Relaxed structures from a DFT study of the reaction Ge-Se + NH3 → Ge-NH2 + H-Se of one molecule with one Ge-Se bond in amorphous GeSe

They can include metastable forms, forms that only their symmetry keeps from distorting, and reference structures, such as a clean host or a free molecule. Many lattices were held, and may come from another functional. Learned potentials proposed many of the starting structures, and made any amorphous part.

A cell of the film with the gas or its products, at a minimum along the reaction's path (52 Ge, 3 H, 1 N and 52 Se atoms), relaxed in r2SCAN+rVV10:
108
Lattice="14.1155 0.3093 -0.1191 0.3107 13.9028 0.3472 -0.1155 0.3459 13.9422" pbc="T T T"
Ge 12.985 8.245 0.522
Se 11.106 13.821 0.504
Ge 11.016 2.201 0.884
Ge 9.699 7.053 0.897
Se 4.303 5.167 0.973
Se 0.444 10.892 0.968
Se 6.678 0.814 1.121
Se 11.855 6.143 1.085
Se 1.042 7.22 1.357
Ge 5.341 11.78 1.433
Ge 13.294 2.378 1.848
Ge 7.184 3.386 1.933
Ge 3.93 9.779 1.866
Se 9.575 9.147 2.01
Ge 1.808 13.621 2.038
Se 7.883 5.951 2.069
Se 3.029 1.622 2.396
Ge 1.547 9.313 2.417
Ge 11.866 9.442 2.425
Se 0.402 4.061 2.467
Se 5.368 8.017 2.534
Ge 9.905 12.655 2.466
Ge 9.464 2.629 2.69
Ge 6.71 13 3.246
Se 12.007 11.605 3.357
Se 13.647 0.749 3.578
Ge 5.47 2.823 3.739
Se 9.872 0.6 3.869
Se 10.696 4.266 3.922
Se 2.998 12.035 4.006
Ge 2.13 3.01 4.313
Ge 4.56 14.003 4.28
Se 12.636 8.011 4.362
Se 4.051 4.619 4.497
Se 8 10.248 4.537
Ge 6.056 8.823 4.624
Ge 0.657 8.892 4.723
Se 7.283 3.379 5.265
Ge 13.961 2.36 5.45
Se 2.204 7.424 5.713
Ge 11.438 2.932 5.799
Se 9.264 7.142 5.776
Ge 10.878 9.316 5.878
Ge 7.848 0.87 5.981
Se 3.614 1.118 6.057
Ge 6.726 6.929 6.114
Ge 4.498 9.956 6.241
Se 0.23 10.679 6.207
Ge 2.471 11.5 6.313
Ge 5.886 4.559 6.909
Ge 7.824 10.783 6.867
Se 5.727 11.923 6.936
Se 12.233 4.97 7.126
Se -0.03 0.192 7.284
Se 9.561 12.418 7.302
Se 9.656 2.16 7.399
Se 2.386 4.859 7.734
Ge 10.059 5.93 7.714
Ge 8.353 4.163 7.937
Ge 0.935 6.86 7.863
Se 5.507 8.309 7.88
Ge 2.795 13.475 7.979
Se 11.915 9.063 8.142
Se 6.445 0.584 8.272
Ge 7.963 9.066 8.817
Ge 2.929 10.042 9.073
Ge 10.211 7.855 9.241
Ge 13.862 1.837 9.263
Ge 8.416 12.94 9.371
Ge 12.291 3.874 9.544
Ge 5.65 2.662 9.728
H 6.731 6.673 9.705
Se 0.68 11.13 9.746
Ge 1.997 4.156 9.932
Se 2.045 1.808 10.128
Ge 12.006 12.494 10.137
N 7.054 7.491 10.227
Se 2.248 7.894 10.204
Se 7.829 3.985 10.338
Se 7.996 10.834 10.488
Se 14.011 5.308 10.607
Se 4.297 11.437 10.642
H 6.243 7.905 10.702
Se 9.968 14.1 10.716
H 7.69 7.168 10.969
Se 3.955 4.748 11.218
Ge 0.563 9.252 11.33
Se 13.398 14.241 11.299
Se 5.673 0.892 11.436
Ge 2.119 12.65 11.374
Ge 10.926 6.991 11.498
Ge 12.38 9.034 11.98
Ge 5.52 9.857 12.197
Ge 8.71 2.786 12.304
Se 11.716 11.291 12.303
Se 9.02 8.032 12.649
Se 10.783 3.856 12.836
Ge 1.676 10.73 12.96
Ge 8.685 14.129 13.011
Ge 3.299 3.899 13.426
Se 6.869 4.016 13.444
Ge 4.686 1.664 13.49
Se 3.494 9.218 13.569
Ge 0.736 4.18 13.813
Se 6.759 11.293 13.787
Se 0.202 1.719 13.873
Ge 6.248 6.519 13.901
Se 3.621 13.497 14.094

A cell of the film with the gas or its products, at a minimum along the reaction's path (52 Ge, 3 H, 1 N and 52 Se atoms), relaxed in r2SCAN+rVV10:
108
Lattice="14.1155 0.3093 -0.1191 0.3107 13.9028 0.3472 -0.1155 0.3459 13.9422" pbc="T T T"
Ge 12.943 8.338 0.498
Se 11.151 13.852 0.456
Ge 10.966 2.283 0.772
Se 4.403 5.152 0.852
Ge 9.594 7.288 0.879
Se 0.485 10.895 0.862
Se 6.687 0.715 1.046
Se 11.728 6.264 0.976
Se 0.93 7.269 1.5
Ge 5.4 11.609 1.56
Ge 13.257 2.408 1.704
Se 7.725 6.075 1.732
Ge 6.991 3.175 1.807
Ge 3.933 9.64 2.043
Ge 1.746 13.545 2.047
Se 2.998 1.598 2.251
Se 0.323 4.091 2.385
Se 9.497 9.091 2.42
Ge 11.791 9.535 2.412
Ge 9.84 12.728 2.404
Ge 9.372 2.751 2.546
Ge 1.499 9.394 2.451
Se 4.819 7.746 3.179
Se 11.939 11.724 3.296
Ge 6.719 12.995 3.294
Se 13.559 0.852 3.509
Se 9.821 0.745 3.774
Ge 5.365 2.89 3.772
Se 10.508 4.456 3.778
Ge 4.301 0.258 3.884
Se 3.042 12.099 3.934
Ge 2.033 2.928 4.135
Se 3.79 4.605 4.32
Se 12.557 8.164 4.353
Se 7.312 10.075 4.656
Ge 0.523 9.094 4.766
Se 7.205 3.712 5.103
Ge 13.893 2.585 5.292
Ge 5.479 8.624 5.278
Ge 11.341 3.107 5.62
Ge 7.778 1.133 5.688
Se 9.016 7.131 5.898
Se 2.008 7.626 5.879
Ge 10.731 9.376 5.883
Se 14.11 11.325 5.915
Se 3.588 1.223 6.009
Ge 2.24 11.767 6.152
Ge 6.628 6.904 6.691
Ge 3.934 10.046 6.729
Ge 7.569 10.901 6.852
Se 14.012 0.754 7.043
Se 9.354 12.525 7.038
Ge 5.946 4.465 7.097
Se 12.105 5.084 7.086
Se 9.575 2.23 7.198
Se 5.443 11.881 7.253
Se 2.257 4.887 7.686
Ge 9.969 6.022 7.843
Ge 2.654 13.607 7.852
Ge 8.345 4.165 8.018
Ge 0.76 6.854 7.96
Se 11.932 9.115 7.999
Se 6.419 0.615 8.095
Ge 8.162 9.379 8.713
Se 6.104 8.111 8.751
Ge 13.819 1.936 9.213
Ge 3.198 9.809 9.152
Ge 8.47 13.099 9.232
Ge 10.202 8.014 9.291
Ge 12.219 3.956 9.504
Se 1.062 11.043 9.594
Ge 5.427 2.323 9.667
Ge 1.947 4.216 9.905
Ge 12.055 12.488 9.954
Se 1.977 1.884 10.112
Se 7.651 3.506 10.226
Se 2.335 7.783 10.157
H 7.192 6.133 10.296
Se 8.175 11.055 10.449
Se 10.139 14.205 10.529
Se 13.947 5.366 10.594
N 8.019 6.565 10.702
Se 4.522 11.158 10.674
Se 13.568 14.114 11.103
Se 3.896 4.811 11.175
H 7.708 7.411 11.18
Ge 0.733 9.272 11.312
Ge 2.438 12.573 11.316
Se 5.596 0.582 11.404
H 8.352 5.932 11.431
Ge 10.876 7.238 11.569
Ge 12.518 9.122 11.915
Ge 8.67 2.599 12.24
Se 11.976 11.418 12.191
Ge 5.685 9.545 12.36
Se 10.666 3.853 12.675
Se 9.273 8.723 12.748
Ge 8.909 13.948 12.856
Ge 1.889 10.705 12.964
Se 6.808 3.841 13.317
Ge 3.272 3.903 13.34
Ge 4.619 1.504 13.409
Ge 6.258 6.391 13.559
Ge 0.727 4.226 13.741
Se 3.564 9.057 13.706
Se 0.182 1.778 13.755
Se 6.823 11.061 13.959
Se 3.649 13.274 14.192

A cell of the film with the gas or its products, at a minimum along the reaction's path (52 Ge, 3 H, 1 N and 52 Se atoms), relaxed in r2SCAN+rVV10:
108
Lattice="14.1155 0.3093 -0.1191 0.3107 13.9028 0.3472 -0.1155 0.3459 13.9422" pbc="T T T"
Se 11.168 13.896 0.469
Ge 13.002 8.325 0.56
Ge 9.673 7.156 0.833
Ge 11.059 2.283 0.857
Se 4.378 5.173 0.893
Se 0.468 10.903 0.871
Se 6.771 0.778 1.11
Se 11.82 6.236 1.115
Se 0.99 7.265 1.54
Ge 5.422 11.663 1.499
Ge 13.342 2.395 1.8
Ge 7.25 3.565 1.91
Se 7.733 6.13 1.911
Ge 3.922 9.734 2.034
Se 9.488 9.197 2.064
Ge 1.813 13.558 2.097
Se 3.013 1.631 2.314
Ge 11.784 9.528 2.394
Ge 9.867 12.749 2.392
Se 0.397 4.083 2.461
Ge 1.504 9.417 2.468
Ge 9.51 2.747 2.651
Se 4.811 7.84 3.175
Ge 6.79 12.982 3.231
Se 11.944 11.701 3.286
Se 13.657 0.793 3.57
Ge 5.514 2.861 3.624
Se 9.881 0.692 3.803
Ge 4.415 0.308 3.862
Se 10.693 4.399 3.904
Se 3.159 12.097 3.953
Ge 2.173 2.978 4.28
Se 12.534 8.152 4.335
Se 4.062 4.599 4.462
Ge 0.513 9.08 4.772
Se 7.483 10.017 4.808
Se 7.373 3.321 5.123
Ge 5.548 8.671 5.255
Ge 13.964 2.492 5.393
Ge 11.448 3.043 5.764
Ge 7.909 0.894 5.87
Se 9.175 7.206 5.936
Se 1.961 7.58 5.886
Ge 10.792 9.349 5.913
Se 14.159 11.357 5.886
Se 3.701 1.204 6.027
Ge 2.293 11.789 6.141
Ge 6.5 6.675 6.425
Ge 3.986 10.08 6.747
Ge 5.958 4.215 6.911
Ge 7.628 10.661 7.106
Se 12.218 4.994 7.196
Se -0.025 0.364 7.27
Se 9.685 2.208 7.332
Se 9.469 12.265 7.261
Se 5.562 11.832 7.35
Se 2.21 4.684 7.682
Ge 10.067 6.042 7.825
Se 12.235 9.052 7.932
Ge 2.761 13.585 7.878
Ge 8.394 4.202 7.994
Ge 0.748 6.718 7.959
Se 6.566 0.676 8.241
Se 4.862 7.136 8.162
H 5.277 6.069 9.103
Ge 8.49 9.31 9.059
Ge 3.172 9.778 9.174
Ge 13.898 1.825 9.349
Ge 10.591 8.001 9.272
Ge 8.562 13.071 9.355
Ge 12.287 3.864 9.62
N 7.437 7.915 9.641
Se 1.04 11.025 9.586
Ge 5.631 2.603 9.747
H 6.45 8.136 9.764
Ge 1.996 4.109 9.933
Ge 12.029 12.436 10.136
Se 2.064 1.786 10.221
Se 2.262 7.771 10.2
Se 7.78 4.018 10.351
H 7.788 7.522 10.519
Se 8.163 11.128 10.645
Se 10.22 14.252 10.608
Se 14.033 5.286 10.67
Se 4.526 11.121 10.679
Se 3.957 4.732 11.208
Ge 0.681 9.29 11.335
Ge 2.413 12.55 11.292
Se 13.65 13.996 11.256
Se 5.707 0.814 11.437
Ge 11.137 7.018 11.517
Ge 12.484 9.098 12.011
Ge 8.762 2.791 12.243
Se 11.705 11.315 12.326
Ge 5.641 9.525 12.366
Se 9.095 8.009 12.53
Se 10.78 3.941 12.82
Ge 8.881 14.125 12.893
Ge 1.861 10.718 12.974
Ge 3.318 3.853 13.412
Se 6.886 3.919 13.43
Ge 4.736 1.574 13.509
Ge 6.257 6.427 13.631
Se 3.536 9.086 13.722
Se 0.226 1.763 13.827
Ge 0.77 4.216 13.805
Se 6.818 11.072 13.901
Se 3.701 13.372 14.153

A cell of the film after the reaction (52 Ge, 3 H, 1 N and 52 Se atoms), relaxed in r2SCAN+rVV10:
108
Lattice="14.1155 0.3093 -0.1191 0.3107 13.9028 0.3472 -0.1155 0.3459 13.9422" pbc="T T T"
Se 11.148 13.9 0.503
Ge 13.004 8.363 0.563
Ge 9.614 7.231 0.696
Ge 11.09 2.273 0.888
Se 4.382 5.136 0.955
Se 11.755 6.292 1.009
Se 0.541 10.912 0.957
Se 6.805 0.816 1.155
Se 0.982 7.25 1.518
Ge 5.516 11.582 1.519
Ge 13.371 2.335 1.854
Ge 7.234 3.658 1.945
Se 7.724 6.23 1.88
Se 9.516 9.317 1.869
Ge 4.015 9.629 2.123
Ge 1.912 13.546 2.117
Se 3.136 1.599 2.367
Ge 11.796 9.561 2.377
Ge 9.881 12.784 2.432
Se 0.429 4.033 2.488
Ge 1.565 9.369 2.505
Ge 9.526 2.832 2.643
Ge 6.882 12.965 3.231
Se 11.963 11.719 3.297
Se 4.763 7.725 3.427
Se 13.719 0.743 3.617
Se 9.87 0.776 3.83
Ge 5.57 2.923 3.769
Se 10.809 4.412 3.895
Se 3.241 12.038 4.017
Ge 2.205 2.912 4.293
Se 12.552 8.153 4.298
Ge 4.763 14.097 4.29
Se 3.99 4.574 4.525
Se 7.436 9.988 4.66
Ge 0.538 9.046 4.791
Se 7.442 3.705 5.144
Ge 14.048 2.461 5.432
Ge 5.579 8.666 5.453
Ge 11.507 2.972 5.713
Ge 7.871 1.153 5.789
Se 9.388 7.222 5.83
Ge 10.864 9.337 5.892
Se 14.185 11.348 5.876
Se 1.872 7.491 5.957
Se 3.709 1.172 6.064
Ge 2.312 11.786 6.194
Ge 3.976 10.069 6.834
Ge 7.746 10.846 6.84
Ge 6.153 4.374 7.129
Ge 6.532 6.945 7.064
Se 9.444 12.545 7.099
Se 12.344 4.916 7.19
Se 0.011 0.338 7.333
Se 9.709 2.205 7.327
Se 5.622 11.764 7.441
Se 2.023 4.512 7.718
Ge 10.232 6.038 7.699
Se 12.315 9.076 7.936
Ge 2.791 13.567 7.938
Ge 8.559 4.226 8.038
Ge 0.599 6.613 8
Se 6.501 0.712 8.217
Se 4.414 6.99 8.34
Ge 8.681 9.383 8.627
N 7.252 8.03 8.725
H 6.386 8.454 9.082
Ge 10.662 7.955 9.208
Ge 3.095 9.722 9.233
Ge 8.489 13.071 9.284
Ge 13.867 1.776 9.423
H 4.968 6.161 9.438
H 7.501 7.324 9.431
Ge 12.272 3.829 9.621
Se 1.019 11.08 9.674
Ge 5.683 2.594 9.761
Ge 1.927 4.054 9.998
Ge 11.92 12.423 10.226
Se 2.081 7.781 10.29
Se 2.013 1.74 10.353
Se 7.865 4.019 10.364
Se 8.239 10.956 10.416
Se 10.091 14.219 10.623
Se 13.969 5.251 10.728
Se 4.509 11.063 10.711
Se 3.89 4.72 11.267
Se 13.548 13.98 11.329
Ge 0.59 9.358 11.415
Ge 2.471 12.509 11.384
Se 5.755 0.792 11.459
Ge 11.115 7.068 11.505
Ge 12.397 9.184 12.068
Ge 8.79 2.808 12.288
Se 8.937 7.883 12.354
Ge 5.631 9.435 12.351
Se 11.557 11.363 12.442
Se 10.85 3.895 12.82
Ge 8.782 14.152 12.946
Ge 1.896 10.676 13.049
Se 6.898 3.946 13.447
Ge 4.778 1.546 13.544
Ge 3.325 3.814 13.47
Ge 6.203 6.434 13.635
Se 3.572 9.01 13.775
Se 0.268 1.679 13.89
Ge 0.789 4.139 13.858
Se 6.853 10.984 13.852
Se 3.786 13.313 14.193

A cell of the film with the gas or its products, at a minimum along the reaction's path (52 Ge, 3 H, 1 N and 52 Se atoms), relaxed in r2SCAN+rVV10:
108
Lattice="14.1155 0.3093 -0.1191 0.3107 13.9028 0.3472 -0.1155 0.3459 13.9422" pbc="T T T"
Ge 9.501 7.453 0.488
Ge 12.847 8.252 0.526
Se 10.814 13.662 0.471
Se 11.523 6.241 0.749
Ge 10.868 2.047 0.801
Se 4.079 5.073 0.964
Se 0.361 10.779 0.957
Se 6.659 0.628 1.087
Ge 5.278 11.473 1.512
Se 0.765 7.109 1.57
Ge 13.167 2.14 1.659
Ge 7.199 3.668 1.931
Se 7.566 6.069 1.889
Ge 3.781 9.57 2.14
Se 14.159 4.198 2.187
Ge 1.743 13.315 2.282
Se 2.826 1.528 2.433
Se 9.302 8.806 2.512
Ge 1.373 9.238 2.5
Ge 11.606 9.367 2.49
Ge 9.654 12.586 2.492
Ge 9.373 2.643 2.609
Ge 6.744 12.764 3.171
Se 4.736 7.71 3.313
Se 11.77 11.571 3.346
Se 13.495 0.689 3.548
Ge 5.468 3.009 3.607
Ge 4.692 0.576 3.746
Se 9.611 0.602 3.812
Se 10.533 4.3 3.848
Se 3.119 11.841 3.942
Se 3.747 4.484 4.426
Se 12.454 8.036 4.397
Ge 2.301 2.573 4.63
Ge 0.431 8.999 4.81
Se 7.278 10.014 4.764
Ge 13.9 2.654 5.035
Se 7.16 3.474 5.238
Ge 5.445 8.571 5.406
Ge 11.293 2.89 5.707
Se 8.98 7.009 5.844
Se 1.922 7.553 5.935
Ge 10.655 9.265 5.903
Se 14.052 11.272 5.903
Ge 7.642 0.959 5.998
Se 3.771 1.122 6.056
Ge 2.21 11.681 6.114
Ge 6.623 6.792 6.737
Ge 3.885 9.984 6.821
Se -0.002 0.532 7.011
Ge 7.511 10.785 6.981
Ge 5.844 4.392 7.117
Se 12.046 4.955 7.099
Se 9.316 12.375 7.202
Se 9.475 2.151 7.398
Se 5.414 11.79 7.429
Se 2.246 4.788 7.724
Ge 9.904 5.912 7.79
Ge 2.626 13.525 7.814
Ge 0.711 6.731 8.028
Se 11.959 8.997 7.982
Ge 8.236 4.108 8.102
Se 6.389 0.611 8.339
Ge 8.163 9.235 8.804
Se 6.328 7.694 8.986
Ge 13.837 1.921 9.079
Ge 10.244 7.901 9.225
Ge 3.117 9.663 9.209
Ge 8.394 12.973 9.37
Ge 12.2 3.861 9.483
Se 0.944 10.838 9.585
Ge 5.393 2.625 9.816
Ge 1.924 4.103 9.941
Ge 11.967 12.489 9.861
Se 1.964 1.773 10.091
Se 2.302 7.626 10.204
Se 7.568 3.986 10.441
Se 8.032 10.895 10.546
Se 13.927 5.263 10.596
Se 4.369 11.041 10.748
Se 10.016 14.056 10.689
Se 13.533 14.09 10.938
Se 3.866 4.644 11.275
Ge 0.616 9.086 11.339
Ge 2.236 12.424 11.297
Se 5.433 0.76 11.447
Ge 10.856 6.877 11.441
Ge 12.393 8.95 11.916
Se 12.276 11.349 12.065
Se 8.539 7.335 12.226
Ge 8.488 2.671 12.281
Ge 5.412 9.289 12.324
H 9.736 9.828 12.517
Se 10.607 3.667 12.743
Ge 1.701 10.582 13.012
Ge 8.473 14.015 12.951
Ge 3.114 3.73 13.463
Se 6.623 3.833 13.51
N 9.77 9.82 13.541
Ge 4.544 1.442 13.58
Ge 5.964 6.351 13.74
Se 0.122 1.528 13.756
Ge 0.547 4.003 13.756
Se 3.364 8.934 13.763
H 10.553 10.422 13.816
H 8.908 10.283 13.867
Se 6.604 10.855 13.854
Se 3.559 13.2 14.227

A cell of the film with the gas or its products, at a minimum along the reaction's path (52 Ge, 3 H, 1 N and 52 Se atoms), relaxed in r2SCAN+rVV10:
108
Lattice="14.1155 0.3093 -0.1191 0.3107 13.9028 0.3472 -0.1155 0.3459 13.9422" pbc="T T T"
Ge 12.976 8.227 0.396
Se 11.126 13.708 0.382
Ge 9.714 6.98 0.658
H 7.143 8.771 0.694
Ge 11.099 2.094 0.753
H 5.524 8.642 0.849
Se 0.376 10.922 0.847
Se 4.364 5.346 0.915
Se 11.873 6.112 0.902
N 6.398 8.128 0.99
Se 6.874 0.643 1.082
Ge 5.412 11.667 1.343
Se 0.986 7.22 1.351
Ge 13.38 2.253 1.664
Ge 7.398 3.297 1.783
Se 7.991 5.783 1.906
Se 9.492 9.011 1.938
H 6.472 7.942 1.993
Ge 1.938 13.435 2.098
Ge 11.78 9.397 2.275
Ge 3.785 9.921 2.296
Ge 9.813 12.599 2.323
Se 3.037 1.588 2.393
Se 0.339 3.957 2.353
Ge 1.401 9.345 2.355
Ge 9.61 2.536 2.596
Ge 6.844 12.791 3.148
Se 11.868 11.547 3.251
Se 13.652 0.76 3.517
Se 4.392 7.842 3.463
Ge 5.65 3.066 3.561
Ge 4.886 0.652 3.733
Se 9.809 0.502 3.771
Se 10.715 4.234 3.827
Se 3.32 11.913 3.888
Se 12.488 8.036 4.246
Se 3.919 4.528 4.363
Ge 2.429 2.632 4.555
Se 7.324 9.905 4.633
Ge 0.46 9.011 4.694
Ge 14.04 2.658 5.076
Se 7.347 3.565 5.155
Ge 5.497 8.537 5.429
Ge 11.458 2.868 5.718
Ge 10.701 9.264 5.74
Se 14.143 11.335 5.75
Se 9.083 7.007 5.773
Ge 7.772 1.007 5.895
Se 1.878 7.579 5.936
Se 3.902 1.16 5.999
Ge 2.317 11.646 6.037
Ge 6.727 6.777 6.731
Ge 3.987 9.984 6.811
Ge 7.613 10.765 6.829
Se 0.117 0.507 7.026
Ge 5.972 4.37 7.053
Se 12.179 4.941 7.099
Se 9.397 12.391 7.053
Se 9.597 2.162 7.326
Se 5.541 11.805 7.298
Se 2.329 4.889 7.719
Ge 10.026 5.923 7.721
Ge 2.766 13.511 7.723
Se 12.03 9.036 7.828
Ge 8.361 4.123 8.048
Ge 0.716 6.779 8.053
Se 6.506 0.654 8.24
Ge 8.268 9.26 8.702
Se 6.446 7.718 8.961
Ge 13.971 1.884 9.121
Ge 10.354 7.933 9.12
Ge 3.166 9.767 9.172
Ge 8.49 12.981 9.232
Se 0.965 10.928 9.436
Ge 12.32 3.845 9.515
Ge 5.606 2.679 9.788
Ge 2.054 4.137 9.923
Ge 12.012 12.391 9.918
Se 2.129 1.792 10.044
Se 2.326 7.766 10.221
Se 7.805 4.023 10.401
Se 8.188 10.932 10.434
Se 10.156 14.11 10.509
Se 14.051 5.241 10.631
Se 4.417 11.255 10.572
Se 13.612 14.044 11.009
Ge 2.101 12.625 11.101
Se 4.012 4.739 11.208
Ge 11.021 6.96 11.33
Ge 0.662 9.265 11.298
Se 5.641 0.822 11.404
Ge 12.448 9.005 11.845
Ge 5.454 9.633 12.129
Se 11.797 11.277 12.127
Ge 8.7 2.624 12.214
Se 8.967 7.839 12.382
Se 10.733 3.777 12.758
Ge 8.834 13.971 12.814
Ge 1.747 10.826 12.906
Se 6.876 3.792 13.377
Ge 4.843 1.678 13.512
Ge 3.384 3.96 13.476
Se 6.707 11.351 13.523
Se 3.423 9.241 13.583
Se 0.353 1.657 13.743
Ge 0.811 4.135 13.796
Ge 6.311 6.643 13.773
Se 3.685 13.425 14.141

A cell of the film with the gas or its products, at a minimum along the reaction's path (52 Ge, 3 H, 1 N and 52 Se atoms), relaxed in r2SCAN+rVV10:
108
Lattice="14.1155 0.3093 -0.1191 0.3107 13.9028 0.3472 -0.1155 0.3459 13.9422" pbc="T T T"
H 9.373 9.44 0.386
Ge 12.714 8.238 0.505
Se 10.937 13.729 0.463
Ge 10.953 2.118 0.769
Se 4.192 5.121 0.808
Se 11.47 6.188 0.898
Se 0.398 10.834 0.951
Se 6.696 0.696 1.106
Se 7.503 6.348 1.425
Se 0.722 7.154 1.442
Ge 5.3 11.531 1.535
Ge 13.236 2.183 1.682
Ge 7.231 3.826 1.813
Ge 3.803 9.604 2.156
Se 0.141 3.918 2.311
Ge 1.789 13.306 2.29
Se 2.858 1.55 2.403
Ge 9.423 2.777 2.528
Ge 1.38 9.236 2.455
Ge 11.704 9.455 2.46
H 8.995 10.176 2.544
Ge 9.74 12.69 2.451
Se 9.447 8.792 2.845
Ge 6.74 12.846 3.192
Se 4.724 7.709 3.319
Se 11.851 11.656 3.34
Ge 5.508 3.121 3.538
Se 13.522 0.72 3.562
Ge 4.734 0.675 3.721
Se 9.621 0.725 3.748
Se 10.582 4.37 3.845
Se 3.179 11.833 3.959
Se 3.754 4.554 4.333
Se 12.506 8.097 4.356
Ge 2.308 2.632 4.572
Ge 0.478 9.032 4.796
Se 7.127 10.037 4.769
Ge 13.924 2.637 5.109
Se 7.205 3.577 5.16
Ge 5.369 8.546 5.448
Ge 11.311 2.912 5.674
Se 8.926 7.056 5.83
Ge 10.676 9.381 5.751
Ge 7.667 1.03 5.88
Se 14.093 11.313 5.875
Se 3.801 1.19 6.019
Se 1.91 7.564 5.965
Ge 2.25 11.696 6.127
Ge 6.607 6.801 6.75
Ge 3.848 9.952 6.887
Se 0.028 0.497 7.036
Ge 7.484 10.786 6.972
Ge 5.87 4.392 7.086
Se 12.059 4.959 7.075
Se 9.285 12.403 7.129
Se 9.477 2.174 7.326
Se 5.383 11.748 7.505
Se 2.259 4.804 7.697
Ge 9.925 5.962 7.746
Se 12.023 9.142 7.832
Ge 2.702 13.556 7.799
Ge 0.657 6.702 8.028
Ge 8.256 4.141 8.059
Se 6.378 0.568 8.238
Ge 8.21 9.253 8.786
Se 6.37 7.718 8.993
Ge 13.835 1.861 9.127
Ge 10.379 7.996 9.076
Ge 3.075 9.635 9.28
Ge 8.403 12.983 9.321
Ge 12.208 3.845 9.473
Se 0.967 10.903 9.628
Ge 5.403 2.45 9.734
Ge 1.943 4.053 9.893
Ge 11.901 12.462 9.967
Se 1.983 1.725 10.088
Se 7.542 3.802 10.342
Se 2.15 7.635 10.272
Se 8.073 10.922 10.525
Se 13.965 5.227 10.562
Se 10.002 14.143 10.617
Se 4.41 11.009 10.781
Se 13.519 14.046 11.006
Ge 11.2 6.923 11.125
Se 3.882 4.61 11.207
Se 5.514 0.653 11.441
Ge 0.494 9.146 11.373
Ge 2.321 12.424 11.381
Se 8.795 6.736 11.733
Ge 12.212 9.088 11.996
Ge 8.582 2.632 12.222
Se 11.849 11.418 12.226
Ge 5.522 9.381 12.418
Se 10.669 3.698 12.693
H 9.141 9.405 12.721
Ge 8.591 13.994 12.907
Ge 1.715 10.564 13.014
Ge 5.894 6.266 13.249
Ge 3.145 3.729 13.394
Se 6.696 3.784 13.417
Ge 4.614 1.457 13.538
N 9.58 9.146 13.607
Ge 0.583 4.013 13.746
Se 0.16 1.535 13.774
Se 3.432 8.968 13.768
Ge 9.33 7.335 13.927
Se 6.709 10.927 13.964
Se 3.585 13.241 14.231

A cell of the film after the reaction (52 Ge, 3 H, 1 N and 52 Se atoms), relaxed in r2SCAN+rVV10:
108
Lattice="14.1155 0.3093 -0.1191 0.3107 13.9028 0.3472 -0.1155 0.3459 13.9422" pbc="T T T"
Se 3.686 12.897 0.297
Ge 12.711 8.225 0.498
H 9.273 9.337 0.516
Se 10.89 13.708 0.474
Ge 10.919 2.103 0.768
Se 4.182 5.152 0.809
Se 11.51 6.124 0.799
Se 0.394 10.825 0.957
Se 6.673 0.714 1.101
Se 7.52 6.328 1.421
Se 0.732 7.151 1.442
Ge 5.306 11.538 1.526
Ge 13.207 2.191 1.675
Ge 7.202 3.803 1.815
Ge 3.826 9.594 2.12
Se 0.112 3.927 2.316
Ge 1.772 13.32 2.291
Se 2.83 1.571 2.403
Ge 1.405 9.233 2.446
Ge 9.391 2.758 2.531
Ge 11.695 9.413 2.48
Ge 9.666 12.657 2.456
H 9.988 7.279 2.782
Se 9.484 8.662 2.958
Ge 6.729 12.858 3.193
Se 4.763 7.721 3.306
Se 11.778 11.613 3.355
Ge 5.476 3.13 3.545
Se 13.499 0.725 3.555
Ge 4.7 0.68 3.721
Se 9.588 0.708 3.753
Se 10.559 4.358 3.835
Se 3.181 11.867 3.946
Se 3.725 4.574 4.33
Se 12.581 8.106 4.385
Ge 2.283 2.649 4.575
Ge 0.536 9.046 4.797
Se 7.168 10.091 4.755
Ge 13.897 2.645 5.101
Se 7.173 3.593 5.166
Ge 5.403 8.593 5.424
Ge 11.283 2.917 5.687
Ge 10.721 9.377 5.759
Ge 7.641 1.044 5.887
Se 8.9 7.057 5.86
Se 14.109 11.33 5.851
Se 3.784 1.216 6.024
Se 1.976 7.601 5.989
Ge 2.259 11.733 6.116
Ge 6.583 6.826 6.754
Ge 3.858 9.982 6.861
Se 0.02 0.515 7.039
Ge 7.492 10.815 6.97
Ge 5.832 4.416 7.089
Se 12.03 4.962 7.082
Se 9.288 12.429 7.147
Se 9.445 2.189 7.335
Se 5.391 11.777 7.491
Se 2.261 4.809 7.699
Ge 9.9 5.966 7.771
Ge 2.694 13.583 7.804
Se 12.041 9.15 7.856
Ge 0.672 6.721 8.014
Ge 8.221 4.153 8.069
Se 6.363 0.583 8.254
Ge 8.202 9.272 8.782
Se 6.355 7.745 8.996
Ge 13.816 1.872 9.135
Ge 10.372 8.015 9.077
Ge 3.078 9.662 9.259
Ge 8.392 13.001 9.334
Ge 12.189 3.858 9.483
Se 0.956 10.918 9.619
Ge 5.376 2.462 9.739
Ge 1.927 4.072 9.896
Ge 11.884 12.461 9.981
Se 1.961 1.744 10.103
Se 2.156 7.653 10.252
Se 7.509 3.816 10.352
Se 8.073 10.931 10.53
Se 13.949 5.252 10.556
Se 9.991 14.149 10.64
Se 4.393 11.046 10.764
Se 13.51 14.047 11.011
Ge 11.186 6.926 11.117
Se 3.863 4.627 11.213
Se 5.478 0.663 11.443
Ge 0.505 9.159 11.365
Ge 2.287 12.449 11.365
Se 8.769 6.781 11.7
Ge 12.228 9.087 11.978
Ge 8.542 2.626 12.222
Se 11.831 11.407 12.235
Ge 5.535 9.421 12.378
Se 10.635 3.679 12.684
H 9.18 9.431 12.824
Ge 8.548 13.991 12.92
Ge 1.716 10.584 13.01
Ge 5.893 6.285 13.256
Ge 3.129 3.754 13.404
Se 6.666 3.8 13.413
Ge 4.58 1.465 13.541
Se 3.443 8.983 13.739
N 9.577 9.126 13.716
Se 0.142 1.563 13.766
Ge 0.568 4.039 13.753
Ge 9.338 7.292 13.896
Se 6.715 10.95 13.944
